Simulation summary

[r2SCAN+SOC] AgAuSn8 (space group C222), +2% biaxial strain in the (100) plane (remark: doubtful): density of states within about 0.2 eV of the Fermi level = 0.426 states/eV per atom, energy relative to the unstrained cell = 5.574 meV/atom